Computed values

| Crystal | System | Theory | Remark | Result |
|---|---|---|---|---|
| F transfer from adsorbed SiF$_{3}$I to the Si/Ti-terminated C54-TiSi$_{2}$(131) surface (unit cell with a < b < c) to give SiF$_{2}$I* and F* | - | harmonic transition-state theory on rev-vdW-DF2 | this method missed its lab check on barriers; DFT didn't follow the whole path | log10 of the forward rate constant in s⁻¹ at 200 °C 7.6; log10 of the forward rate constant in s⁻¹ at 300 °C 8.4; log10 of the forward rate constant in s⁻¹ at 400 °C 9.0; log₁₀(k_−1/s⁻¹), reverse step, per site with θ = 1 for each reacting adsorbate, T = 300 °C -8.7; log10 of the fraction of gas-phase collisions with the surface that lead to reaction at 300 °C -0.7 |
| splitting of chemisorbed CH$_{3}$N into adsorbed CH$_{2}$N and a hydrogen adatom on Si-terminated MoSi$_{2}$(112) with the tetragonal structure | - | harmonic transition-state theory on RPBE//rev-vdW-DF2 | the surface itself rearranges; the barrier may be too low, as DFT didn't follow the whole path | log10 of the forward rate constant in s⁻¹ at 200 °C -1.2; log10 of the forward rate constant in s⁻¹ at 300 °C 1.3; log10 of the forward rate constant in s⁻¹ at 400 °C 3.0; log₁₀(k_−1/s⁻¹), reverse step, per site with θ = 1 for each reacting adsorbate, T = 300 °C 2.5 |
| the reaction CCHCHCCHO* → CHCCHCHC* + O* on Rh(211) | - | harmonic transition-state theory on RPBE//rev-vdW-DF2 | - | log10 of the forward rate constant in s⁻¹ at 200 °C 1.7; log10 of the forward rate constant in s⁻¹ at 300 °C 3.6; log10 of the forward rate constant in s⁻¹ at 400 °C 5.0; log₁₀(k_−1/s⁻¹), reverse step, per site with θ = 1 for each reacting adsorbate, T = 300 °C 1.0 |
| the reaction CH2OH* → HCHO* + H* on Ru(10-11) | - | harmonic transition-state theory on RPBE//rev-vdW-DF2 | - | log10 of the forward rate constant in s⁻¹ at 200 °C 8.1; log10 of the forward rate constant in s⁻¹ at 300 °C 9.0; log10 of the forward rate constant in s⁻¹ at 400 °C 9.6; log₁₀(k_−1/s⁻¹), reverse step, per site with θ = 1 for each reacting adsorbate, T = 300 °C 2.0 |
| scission of IrF$_{3}$* into IrF$_{2}$* and F* on the (011) face of IrSi terminated by Si (axes b < a < c) | - | harmonic transition-state theory on optB88-vdW//rev-vdW-DF2 | the same calculation in rev-vdW-DF2 missed its lab check on barriers; further bonds break past the saddle | log10 of the forward rate constant in s⁻¹ at 200 °C 12.0; log10 of the forward rate constant in s⁻¹ at 300 °C 12.2; log10 of the forward rate constant in s⁻¹ at 400 °C 12.4; log₁₀(k_−1/s⁻¹), reverse step, per site with θ = 1 for each reacting adsorbate, T = 300 °C 3.0 |
| surface reaction Al(C$_{2}$H$_{5}$)$_{2}$(ads) + TiBr$_{4}$(ads) → Al(C$_{2}$H$_{5}$)$_{2}$Br(ads) + TiBr$_{3}$(ads) on Al-terminated Al$_{3}$Ti(110) | - | harmonic transition-state theory on r²SCAN+rVV10//rev-vdW-DF2 | the same calculation in rev-vdW-DF2 missed its lab check on barriers; may include the slab's own magnetism; the program warned about an electronic state; a reactant or product has no intact minimum | log10 of the site-normalized forward rate constant in s⁻¹ at unit coverages, 200 °C 8.5; log10 of the site-normalized forward rate constant in s⁻¹ at unit coverages, 300 °C 9.2; log10 of the site-normalized forward rate constant in s⁻¹ at unit coverages, 400 °C 9.6 |
| reaction cyclo[CH(SiH2)CHCHCHCH]* → (Cp)* + SiH2* on Ni/Si-terminated NiSi(010) (axes b < a < c) | - | harmonic transition-state theory on RPBE//rev-vdW-DF2 | - | log10 of the forward rate constant in s⁻¹ at 200 °C 7.2; log10 of the forward rate constant in s⁻¹ at 300 °C 8.3; log10 of the forward rate constant in s⁻¹ at 400 °C 9.1; log₁₀(k_−1/s⁻¹), reverse step, per site with θ = 1 for each reacting adsorbate, T = 300 °C 4.1 |
| reaction SiCH3* + H* → CH4* + Si* on Si-terminated MnP-type RhSi(011) (axes b < a < c) | - | harmonic transition-state theory on rev-vdW-DF2 | this method missed its lab check on barriers | log10 of the site-normalized forward rate constant in s⁻¹ at unit coverages, 200 °C -5.4; log10 of the site-normalized forward rate constant in s⁻¹ at unit coverages, 300 °C -2.2; log10 of the site-normalized forward rate constant in s⁻¹ at unit coverages, 400 °C 0.0; log₁₀(k_−1/s⁻¹), reverse step, per site with θ = 1 for each reacting adsorbate, T = 300 °C -3.1 |
| the reaction CCHCHCHC* + O* → CCHCHCC* + OH* on Mo(110) | - | harmonic transition-state theory on rev-vdW-DF2 | this method missed its lab check on barriers | log10 of the site-normalized forward rate constant in s⁻¹ at unit coverages, 200 °C -3.6; log10 of the site-normalized forward rate constant in s⁻¹ at unit coverages, 300 °C -0.7; log10 of the site-normalized forward rate constant in s⁻¹ at unit coverages, 400 °C 1.3; log₁₀(k_−1/s⁻¹), reverse step, per site with θ = 1 for each reacting adsorbate, T = 300 °C 5.4 |
| reaction Ir(hfac)* → Ir* + hfac* on Ir(211) | hfac: hexafluoroacetylacetonate | harmonic transition-state theory on RPBE//rev-vdW-DF2 | the barrier may be too low, as DFT didn't follow the whole path | log10 of the forward rate constant in s⁻¹ at 200 °C 5.6; log10 of the forward rate constant in s⁻¹ at 300 °C 6.9; log10 of the forward rate constant in s⁻¹ at 400 °C 7.8; log₁₀(k_−1/s⁻¹), reverse step, per site with θ = 1 for each reacting adsorbate, T = 300 °C 5.4 |
| H loss from adsorbed Mo(NH)(PF$_{3}$) to give MoN(PF$_{3}$)* and H* on β-Mo$_{2}$N(001) with Mo/N termination | - | harmonic transition-state theory on RPBE//rev-vdW-DF2 | the barrier may be far too high, as the path may not begin at the reactant's lowest pose | log10 of the forward rate constant in s⁻¹ at 200 °C 2.2; log10 of the forward rate constant in s⁻¹ at 300 °C 4.2; log10 of the forward rate constant in s⁻¹ at 400 °C 5.7; log₁₀(k_−1/s⁻¹), reverse step, per site with θ = 1 for each reacting adsorbate, T = 300 °C 3.1 |
| reaction Ti(N(CH3)2)2(NH3)* → Ti(N(CH3)2)2(NH2)* + H* on N/Ti-terminated TiN(100) | - | harmonic transition-state theory on rev-vdW-DF2 | this method missed its lab check on barriers; the barrier may be too low, as DFT didn't follow the whole path | log10 of the forward rate constant in s⁻¹ at 200 °C 9.2; log10 of the forward rate constant in s⁻¹ at 300 °C 9.8; log10 of the forward rate constant in s⁻¹ at 400 °C 10.2; log₁₀(k_−1/s⁻¹), reverse step, per site with θ = 1 for each reacting adsorbate, T = 300 °C 5.6 |
| the reaction cyclo[CCCH2CHCHCHCHCH]* → cyclo[CCCH2CHCHCCHCH]* + H* on Al/Ir-terminated IrAl(110) | - | harmonic transition-state theory on r²SCAN+rVV10//rev-vdW-DF2 | the same calculation in rev-vdW-DF2 missed its lab check on barriers | log10 of the forward rate constant in s⁻¹ at 200 °C 0.6; log10 of the forward rate constant in s⁻¹ at 300 °C 2.8; log10 of the forward rate constant in s⁻¹ at 400 °C 4.4; log₁₀(k_−1/s⁻¹), reverse step, per site with θ = 1 for each reacting adsorbate, T = 300 °C 2.4 |
| the reaction CH3CHCH2* → CH2CHCH2* + H* on Co/Si-terminated CoSi(100) precovered with 15.4 Si per nm² | 1.17 nm² cell | harmonic transition-state theory on optB88-vdW//rev-vdW-DF2 | the same calculation in rev-vdW-DF2 missed its lab check on clean surfaces' barriers; the surface itself rearranges; the barrier may be too high, as the path starts above the reactants' lowest state; the layer rearranges into a higher form than its reference, and a lower one may exist | log10 of the forward rate constant in s⁻¹ at 200 °C -3.4; log10 of the forward rate constant in s⁻¹ at 300 °C -0.4; log10 of the forward rate constant in s⁻¹ at 400 °C 1.8 |
| reaction Ta(N(CH3)2)4(NH3)* → Ta(N(CH3)2)4* + NH3* on N-terminated ε-TaN(10-11) | - | harmonic transition-state theory on rev-vdW-DF2 | this method missed its lab check on barriers | log10 of the forward rate constant in s⁻¹ at 200 °C 8.7; log10 of the forward rate constant in s⁻¹ at 300 °C 9.6; log10 of the forward rate constant in s⁻¹ at 400 °C 10.1; log₁₀(k_−1/s⁻¹), reverse step, per site with θ = 1 for each reacting adsorbate, T = 300 °C -5.4 |
| CH$_{2}$NH(ads) → CH$_{2}$N(ads) + H(ads) on Al-terminated Al$_{3}$Ta(110) | - | harmonic transition-state theory on r²SCAN+rVV10//rev-vdW-DF2 | the same calculation in rev-vdW-DF2 missed its lab check on barriers | log10 of the forward rate constant in s⁻¹ at 200 °C 0.6; log10 of the forward rate constant in s⁻¹ at 300 °C 2.8; log10 of the forward rate constant in s⁻¹ at 400 °C 4.4; log₁₀(k_−1/s⁻¹), reverse step, per site with θ = 1 for each reacting adsorbate, T = 300 °C 3.2; log10 of the fraction of gas-phase collisions with the surface that lead to reaction at 300 °C -1.0 |